Simulation summary

| compound | space group | theory | ρ_calc [g/cc] | ΔE vs. competing phases [meV atom⁻¹] | atomization energy per atom [eV/atom] |
|---|---|---|---|---|---|
| IOTl3 | No. 148 | r2SCAN+rVV10 | 8.25 | 167 | 2.81 |